First-principles data

| compound | case | theory | remark | passivation reaction energy (negative if exothermic) exchanging atoms with N2 molecules (Fermi level at mid-gap of amorphous InGaZnO4) [eV] | passivation reaction energy (negative if exothermic) from NH3, releasing 3/2 H2 (Fermi level at mid-gap of amorphous InGaZnO4) [eV] |
|---|---|---|---|---|---|
| missing O atom with N added, near the boundary of amorphous SiO2 on amorphous InGaZnO4 (model 2) | z = 1.3 Å into amorphous InGaZnO4, with z = 0 at interface 2 | HISS | one site in one model; a lower structure may be missing; includes a wider rearrangement of the stack; not checked against measurements | 1.87 | 3.09 |